Calculated properties

Calculations on Zn10Au3PdMg2 [No. 8] with r2SCAN yield a Pd–neighbour distance averaged over the 11 closest atoms of 2.723 Å and an Au–neighbour distance averaged over the 11 closest atoms of 2.765 Å.

Calculations on ordered In0.5Ga0.5S(010) [No. 11] (11.0 Å thick) with HSE06 yield a theoretical energy band gap of 1.78 eV.

Calculations on AgPd2V [No. 123] with r2SCAN yield a volume per atom of 15.0 A^3/atom.

With HSE06, we obtain for Al3InP2As2 [No. 8] a volume per atom of 22.9 A^3/atom.